First-principles data

Task: estimate the PBEsol result for diffusion of the pair of substitutional Al and a vacancy on Si sites along the (211) twin boundary in C11b MoSi2 (remark: not checked against measurements).
Answer: defect segregation energy with respect to bulk MoSi2 (negative = bound) -1.36 eV